According to RPBE, Pt-vacancy-assisted migration of Pt-site Zn in platinum (path: the lowest for long-range travel) (remark: a rival form or path lies close; the same calculation in PBEsol missed its lab check) has a lowest principal value of the elastic dipole difference, saddle point minus orientation-averaged ground state (positive = expansive) of 0.6 eV, an intermediate principal value of the saddle-point elastic dipole tensor relative to the orientation-averaged ground state (positive = expansive) of 3.6 eV and a maximum eigenvalue of the elastic dipole difference P_saddle − ⟨Pgs⟩, with ⟨ ⟩ the average over orientations (positive = expansive) of 10.3 eV.
According to DFT-HSE06, Ta interstitial migration in boron nitride (F-43m, no. 216) (path: the lowest for long-range travel, charge +2) (remark: not checked against measurements) has a lowest principal value of the elastic dipole difference, saddle point minus orientation-averaged ground state (positive = expansive) of -27.5 eV, an intermediate principal value of the saddle-point elastic dipole tensor relative to the orientation-averaged ground state (positive = expansive) of 14.4 eV and a maximum eigenvalue of the elastic dipole difference P_saddle − ⟨Pgs⟩, with ⟨ ⟩ the average over orientations (positive = expansive) of 19.7 eV.
According to DFT-PBEsol, In interstitial migration in cubic yttrium(III) oxide (path: the lowest for long-range travel, charge +3) (remark: not checked against measurements) has a lowest principal value of the elastic dipole difference, saddle point minus orientation-averaged ground state (positive = expansive) of -5.7 eV, an intermediate principal value of the saddle-point elastic dipole tensor relative to the orientation-averaged ground state (positive = expansive) of 4.7 eV and a maximum eigenvalue of the elastic dipole difference P_saddle − ⟨Pgs⟩, with ⟨ ⟩ the average over orientations (positive = expansive) of 17.2 eV.
According to DFT-HSE06, Al migration by the interstitial mechanism in HfSiO4 (I41/amd) (path: the lowest for long-range travel, charge +1) (remark: a rival form or path lies close; not checked against measurements) has a lowest principal value of the elastic dipole difference, saddle point minus orientation-averaged ground state (positive = expansive) of -14.9 eV, an intermediate principal value of the saddle-point elastic dipole tensor relative to the orientation-averaged ground state (positive = expansive) of -2.1 eV and a maximum eigenvalue of the elastic dipole difference P_saddle − ⟨Pgs⟩, with ⟨ ⟩ the average over orientations (positive = expansive) of 8.2 eV.